Q: What does r2SCAN give for Li4SnSiS6 (P1, No. 1) (uniaxially strained by +3% along [100])?
A: The median photon energy of the optical transitions is 7.005 eV, the E(ε) − E(0) is 2.763 meV per atom and the σ (uniaxial, tension positive) is 1.565 GPa.

Task: estimate the r2SCAN result for TaCo2 (Cmcm, No. 63).
Answer: formation energy from the elements 0.0 eV/atom

Q: What does HSE06 give for Ba4Ni (Pm-3m, No. 221) (remark: without LO-TO splitting)?
A: The maximum zone-center phonon frequency (no LO-TO splitting) is 91 cm^-1.

Task: estimate the AM05 result for W3Ta2MoAl2 (Pm, No. 6).
Answer: mean density of states in a window of roughly ±0.2 eV centred on E_F 0.546 states/eV per atom